Computed values

Q: What does harmonic transition-state theory on rev-vdW-DF2 give for the reaction Ru(CH2CHCHCH2)(PhEt)* → Ru(CH2CHCHCH2)* + PhEt* on Ru(10-15) precovered with 11.8 H per nm² (1.69 nm² cell, PhEt: ethylbenzene) (remark: this method missed its lab check on clean surfaces' barriers; may be too fast, as any rise to the separated fragments isn't counted)?
A: The log10 of the unblocked reaction probability per gas-surface encounter at 300 °C (no blocking by the layer) is 0.0.